DFT results

Compound	Symmetry	System	Method	Remark	Surface energy per unit area [J/m^2]
Pb6S5 (110)	C2/m	17.6 Å thin film	PBEsol	-	0.35
GaAlAs2 (11-20)	P-3m1	9.4 Å thin film	MACE-MPA-0 (machine-learned potential)	doubtful: the cell's symmetry or starting geometry may have kept it from a lower structure	0.28
NbAuAl (11-20)	P6_3/mmc	8.8 Å thin film	PBEsol	-	1.78
yttrium scandate (001)	Pnma	5.4 Å thin film	PBEsol	-	1.44
Nb4Pt (100)	Fmmm	3.4 Å thin film	SevenNet-l3i5 (machine-learned potential)	-	1.82
Mg3YSc3 (0001)	P6_3/m	13.1 Å thin film	LDA	doubtful: it includes the strain energy of another functional's geometry	1.10
RuAl8 (001)	I4/mmm	7.8 Å thin film	HSE06	doubtful: it includes the strain energy of another functional's geometry	1.23
Li2O	Fm-3m	(311) surface, 13.8 Å film	rigid-ion Morse (force field)	-	1.44